crystal  symmetry  case  theory  remark  result
cubic MnUBa2S6  Fm-3m  -  HSE06  -  conduction-band effective mass 1.17 m_e
monoclinic ordered CdSnP0.5Sb1.5  C2  neutral vacancy on the cadmium sublattice (V_Cd), 32-site supercell, all Δμ = 0 relative to the elemental phases  r²SCAN  doubtful: it includes the strain energy of another functional's geometry  defect formation energy 1.74 eV
La2AgIn3  P3m1  (11-20) surface, 4.9 Å film  r²SCAN  -  work function Φ 3.69 eV
tavorite LiFeSO4F  P-1  neutral Fe vacancy (site 1 of 2), 32-atom cell  WC  doubtful: the moment doesn't fit the electron count, so bands are partly filled on this k-mesh  calculated widest DOS gap near the Fermi level EF 1.167 eV; calculated energy gap between occupied and unoccupied states 0.000 eV